Compound	Space group	Case	Theory	Remark	Result
2H-BaNiO3	P63/mmc	self-trapped electron	r2SCAN	-	trapping energy 0.64 eV; depth of the level below the bottom of the conduction band 1.58 eV; distortion energy E_dist 0.94 eV; hopping barrier 0.14 eV
monoclinic Er₃NdS₆	P2₁/m	hole trapped by its own lattice distortion	r2SCAN	no self-trapped carrier was found	trapping energy 0.00 eV
tetragonal Zn₂CdMgTe₄	I4̄2m	self-trapped electron polaron	r2SCAN+rVV10	no self-trapped carrier was found	trapping energy 0.00 eV
SrIn2S4	Fddd	self-trapped electron	r2SCAN+rVV10	no self-trapped carrier was found	trapping energy 0.00 eV